DFT results

compound; symmetry; case; method; remark; lowest zone-centre optic mode frequency (negative when imaginary) [1/cm]
C12H11Cl3CoN6; P-1; P = 1 GPa; rVV10; -; 16.08
NiCuAl4; P3m1; -; EAM (force field); doubtful: it relaxed to a cell whose proportions differ from the given one's by over 8%; 54.89
GaPd6Te; P4/mmm; -; PET-OMat-S (machine-learned potential); -; 29.72
Cs2CAs2; I4/mmm; -; PET-MAD-S 1.6 (machine-learned potential); -; -28.46